Computed values

bixbyite In₂O₃ (Ia3̄), oxygen vacancy defect adjacent to a magnesium-for-indium substitution, charge +2, spin 1/2, on the In site with 6 O at a mean 2.19 Å, about C1 symmetry, nucleus: In with 6 O at 2.12 to 2.36 Å, 4.62 Å from the atom with the most spin | DD-PBE0 on HSE06 geometries | quadrupole coupling eQVzz/h of ¹¹⁵In: -126 MHz | net spin on the atom (in its Voronoi cell): 0.000 electrons
InGaZnO₄ (P2/m), lithium-for-zinc substitution, Ga and Zn ordered in rows, charge +1, spin 1, about C1 symmetry, nucleus: In with 6 O at 2.15 to 2.26 Å, 3.09 Å from the atom with the most spin | DFT-HSE06 | quadrupole coupling eQVzz/h of ¹¹⁵In: 203 MHz | field-gradient asymmetry η: 0.48 | net spin on the atom (in its Voronoi cell): -0.003 electrons | net s spin on the atom (in its PAW sphere): -0.002 electrons | net p spin on the atom (in its PAW sphere): -0.002 electrons